1. α-CsCl: SevenNet-l3i5 (machine-learned potential) energy relative to the rocksalt structure 50.33 meV/atom
2. GeSe (space group P6_3/mmc, #194): SCAN (remark: doubtful: it includes the strain energy of another functional's geometry) energy relative to the rocksalt structure 81.11 meV/atom
3. zincblende ZrC (space group F-43m, #216): DFT (PBEsol) energy relative to the rocksalt structure 713.5 meV/atom
4. h-MgO (space group P6_3/mmc, #194): DFT (PBE) (remark: doubtful: it includes the strain energy of another functional's geometry) energy relative to the rocksalt structure 38.64 meV/atom
5. GeTe (space group F-43m, #216): PET-OMat-S (machine-learned potential) (remark: doubtful: it includes the strain energy of another functional's geometry) energy relative to the rocksalt structure 243.1 meV/atom
6. YP (space group P6_3/mmc, #194): DFT (r2SCAN) (remark: doubtful: it includes the strain energy of another functional's geometry) energy relative to the rocksalt structure 246.5 meV/atom
7. WC-type NbN (space group P-6m2): DFT-LDA (remark: doubtful: it includes the strain energy of another functional's geometry) energy relative to the rocksalt structure -165.0 meV/atom
8. zincblende MgSe (space group F-43m, #216): rSCAN energy relative to the rocksalt structure -14.81 meV/atom